Simulation summary

Y-Mg-Au compound Y3MgAu2 (P4/mmm)
functional: DFT (r2SCAN)
B_0: 64 GPa

La-Pd-Au compound LaPdAu2 (Cmcm)
functional: DFT (r2SCAN)
B_0: 108 GPa